First-principles data

Formula & Case & Functional & Remark & C_Q(⁷¹Ga) [MHz] \\
\hline
amorphous InGaZnO4 of low density (5.24 g/cm³) & Ga atom (bonded to 4 O; 3.58 Å from the defect) at an O vacancy holding two H (charge +2; as one H on metal and a hydroxyl; the missing O was bonded to 2 Ga and 1 Zn; nearest metals Ga at 1.9 Å, Ga at 1.9 Å, Zn at 2.6 Å, In at 3.6 Å and Ga at 3.8 Å) & HSE06 on r2SCAN geometries & such values missed their lab check; a learned potential made the glass & -21.3 \\